| crystal | space group | system | theory | P-Zn bond length (4 nearest Zn atoms) [Å] | radial force constant kr between P and each of its 4 nearest Zn neighbours [eV/Å²] |
|---|---|---|---|---|---|
| zinc-blende ZnSe | F4̄3m | P_Se, charge -1 | DFT (r2SCAN) | 2.28 | 7.2 |